W$_6$Mo$_3$Cr$_3$C$_2$N$_{10}$ (Cm) by PET-OMat-S (machine-learned potential) → incompressibility 347 GPa
CaBiO3 (R3) by MACE-MPA-0+D3(BJ) (machine-learned potential) → incompressibility 100 GPa
Ca$_3$Ni$_7$Si$_2$ (R$\bar{3}$m) by r2SCAN meta-GGA → incompressibility 108 GPa
TiMoN (P4/nmm) by MACE-MPA-0 (machine-learned potential) → incompressibility 227 GPa
BaAu3Bi3 (P63/m) by DFT (PBEsol) → incompressibility 52 GPa
Al6PAs5 (Cm) by PET-OMAD-S (machine-learned potential) → incompressibility 70 GPa
Ti$_8$C$_3$N$_2$ (C2/m) by DFT (PBEsol) → incompressibility 184 GPa
Bi6Se2S4Te3 (Cm) by PET-OMat-S+D3(BJ) (machine-learned potential) → incompressibility 27 GPa